Task: estimate the Boltzmann equation in r²SCAN+rVV10 result for AgZn$_2$GaS$_4$ [I$\bar{4}$] (temperature: 300).
Answer: BTE-calculated mean phonon thermal conductivity κ$_{ph}$ at 300 K using the r²SCAN functional 4.25 W m-1 K-1, lattice thermal conductivity along the least conductive direction at 300 K (BTE, r2SCAN) 3.54 W m-1 K-1, ratio of κ$_L$ in the most conductive direction to that in the least conductive at 300 K (Boltzmann transport, r²SCAN) 1.30, mean relative phonon linewidth at 300 K (BTE, r2SCAN) 1.52 % and off-diagonal share of the lattice thermal conductivity at 300 K from r2SCAN Boltzmann transport 2.69 %